DFT (PBEsol) gives NbTa$_3$Al$_4$O$_{16}$ (No. 71) an E$_{form}$ of -2.96 eV atom⁻¹.

Experimentally, CaSO3 (phase not stated) has a formation enthalpy of -1156 kJ/mol, or -2.396 eV/atom (298 K). RPBE predicts that CaSO3 (Pnma) (remark: doubtful: it includes the strain energy of another functional's geometry) has an E$_{form}$ of -1.91 eV atom⁻¹.